Calculated properties

compound	case	functional	result
Si(100)(2×1) with two F atoms per dimer (one on each Si)	etch step (*Si)SiF3 + H2O(g) → *SiH + SiF3(OH)(g) (H2O breaking the last Si-Si back bond; once the site has reacted with 2 F2), in-plane cell area of 1.18 nm²	r2SCAN+rVV10	zero-point correction to the adsorption energy before reaction 0.08 eV
α-cristobalite SiO2(101) with 4.9 single silanols per nm²	reaction O-H* + ZrCl4 → O-ZrCl3* + HCl (first ligand exchange), 1.63 nm² cell	r2SCAN+rVV10	zero-point correction to the adsorption energy before reaction 0.04 eV; zero-point correction to the reaction energy (from the separated reactants to the separated products) -0.11 eV